With harmonic transition-state theory on rev-vdW-DF2, we obtain for Si3H8* dissociating into SiH3SiHSiH3* and H* on Ni/Si-terminated NiSi (111) precovered with 1.9 1-dimethylamino-2-propoxide per square nanometre (1.54 nm² cell, dmap: 1-dimethylamino-2-propoxide) (remark: this method missed its lab check on clean surfaces' barriers; the layer has a lower arrangement that the search missed; any barrier to entering the layer is left out) a base-10 logarithm of the reaction probability per incident gas molecule at 300 °C, if not blocked by the layer of -1.0.
Calculations on *N2H4 → *NH2NH + *H on Mo(321) predosed with chlorine to 7.2 atoms nm⁻² (surface cell area 1.11 nm²) with harmonic transition-state theory on optB88-vdW//rev-vdW-DF2 (remark: the same calculation in rev-vdW-DF2 missed its lab check on clean surfaces' barriers; any barrier to entering the layer is left out) yield a base-10 logarithm of the reaction probability per incident gas molecule at 300 °C, if not blocked by the layer of 0.0.
With harmonic transition-state theory on r2SCAN+rVV10//rev-vdW-DF2, we obtain for the elementary step Ru(cymene)(chd)(ads) → Ru(cyclo[C(C(CH3)2)CHCHC(CH3)CHCH])(chd)(ads) + H(ads) on Ru(0001) at a CO precoverage of 5.7 nm⁻² (1.59 nm² cell, chd: 1,3-cyclohexadiene, cymene: p-cymene) (remark: the same calculation in rev-vdW-DF2 missed its lab check on clean surfaces' barriers; any barrier to entering the layer is left out; may be too fast, as any rise to the separated fragments isn't counted) a base-10 logarithm of the reaction probability per incident gas molecule at 300 °C, if not blocked by the layer of 0.0.
Calculations on Co(CO)4* ⟶ Co(CO)3* + CO* on Co/Si-terminated CoSi(100) with a CH3 areal density of 5.1 per nm² (surface cell area 1.17 nm²) with harmonic transition-state theory on optB88-vdW//rev-vdW-DF2 (remark: the same calculation in rev-vdW-DF2 missed its lab check on clean surfaces' barriers; the barrier may be too low, as DFT didn't follow the whole path; no saddle was found on the path; may be too fast, as any rise to the separated fragments isn't counted) yield a base-10 logarithm of the reaction probability per incident gas molecule at 300 °C, if not blocked by the layer of 0.0.
Calculations on the bond-breaking step HCOOH* → HCOO* + hydrogen adatom on iridium (211) with a preadsorbed CH2CHCH2 density of 1.8 nm⁻² (surface cell area 1.09 nm²) with harmonic transition-state theory on optB88-vdW//rev-vdW-DF2 (remark: the same calculation in rev-vdW-DF2 missed its lab check on clean surfaces' barriers; the barrier may be too low, as DFT didn't follow the whole path; any barrier to entering the layer is left out) yield a base-10 logarithm of the reaction probability per incident gas molecule at 300 °C, if not blocked by the layer of 0.0.
Calculations on the dissociation of adsorbed CH3CH2I to adsorbed CH2CH2I and H on Rh(111) with 1.9 preadsorbed acetylacetonate ligands per nm² (1.57 nm² cell, acac: acetylacetonate) with harmonic transition-state theory on optB88-vdW//rev-vdW-DF2 (remark: the same calculation in rev-vdW-DF2 missed its lab check on clean surfaces' barriers; any barrier to entering the layer is left out) yield a base-10 logarithm of the reaction probability per incident gas molecule at 300 °C, if not blocked by the layer of -2.2.
Calculations on the reaction Ti(CH3)2Cp2* → Ti(cyclo[CCHCHCHCH])(CH3)2(Cp)* + H* on Si-terminated C54-TiSi2(111) precovered with 8.8 Si per nm² (surface cell area 1.82 nm²) with harmonic transition-state theory on optB88-vdW//rev-vdW-DF2 (remark: the same calculation in rev-vdW-DF2 missed its lab check on clean surfaces' barriers; the search may have missed a lower arrangement of the layer; may be too fast, as any rise to the separated fragments isn't counted) yield a log10 of the reaction probability per gas-surface collision at 300 °C of -5.3.
With harmonic transition-state theory on RPBE//rev-vdW-DF2, we obtain for the reaction Mo((CH3)3CN)2(N(CH3)2)2* → Mo((CH3)3CN)2(CH3NCH2)(N(CH3)2)* + H* on Si-terminated tetragonal MoSi2(112) precovered with 4.8 CH3 per nm² (surface cell area 1.65 nm²) (remark: the barrier may be too high, as the path starts above the reactants' lowest state; the surface itself rearranges; the layer rearranges into a higher form than its reference, and a lower one may exist; may be too fast, as any rise to the separated fragments isn't counted) a base-10 logarithm of the reaction probability per incident gas molecule at 300 °C, if not blocked by the layer of -35.0.